{"formula": "Nb2InC MAX phase", "xc": "r²SCAN", "density [g/cm³]": 8.21, "energy above competing phases [meV/atom]": -48, "cohesive energy [eV/atom]": 6.24, "states at Fermi level [per eV per atom]": 0.42, "lab value": "density 8.3 g/cm³ (theoretical density from lattice parameters)"}
{"formula": "sodium thallium telluride (NaTlTe)", "sg": "#129", "xc": "r2SCAN+rVV10", "density [g/cm³]": 6.20, "energy above competing phases [meV/atom]": 37, "cohesive energy [eV/atom]": 2.68}
{"formula": "CsBrCl2", "sg": "#166", "xc": "r2SCAN+rVV10", "density [g/cm³]": 3.70, "energy above competing phases [meV/atom]": -59, "cohesive energy [eV/atom]": 2.56}
{"formula": "LaLuSc2O6", "sg": "P21/m", "xc": "r²SCAN", "density [g/cm³]": 6.55, "cohesive energy [eV/atom]": 7.14}